Calculated properties

Compound, Symmetry, System, Functional, Average volume per atom [Å3/atom]
AlGa3P4, "Amm2, orthorhombic", at 4.5 GPa, DFT (LDA), 19.2
Ge2N8Si3Sn, "Pm, monoclinic", -, DFT (r2SCAN), 11.9
Co3NiSi8, "Cmmm, orthorhombic", at 8 GPa, PET-MAD-S 1.6 (machine-learned potential), 12.0
BCr2Mo3, "P4132, cubic", -, DFT-PBE, 13.2
FeMn, "P4/mmm, tetragonal", (100) in-plane biaxial strain of -1.5%, MEAM (force field), 11.9
Ge2Sn, "P-3m1, trigonal", -, DFT (LDA), 25.4
As4CdGeP2, "P-6m2, hexagonal", at 12 GPa, PET-OMAD-S (machine-learned potential), 16.8
PtPdNi2Si4, Pm, -1.6% biaxial strain in the (001) plane, DFT (LDA), 12.9
Al4AsP3, "Amm2, orthorhombic", -, GFN1-xTB (tight binding), 21.4
monoclinic cobalt monogermanide, -, -, DFT (LDA), 12.5
CuO6Pb2Tl2, "I4/mmm, tetragonal", -, PET-OMat-S (machine-learned potential), 15.4
Ge4SiTa3, "P-43m, cubic", -, PET-OMat-S (machine-learned potential), 24.6
Cu3Pt2, "P-3m1, trigonal", -, DFT (r2SCAN), 15.0
AlGaO3, "R3c, rhombohedral", -, SevenNet-0 (machine-learned potential), 9.4
As2Ga5P3, "R3m, rhombohedral", +0.5% uniaxial strain parallel to [0001], DFT-PBEsol, 21.1
NTiW, "Cm, monoclinic", -, PET-OMAD-S (machine-learned potential), 11.9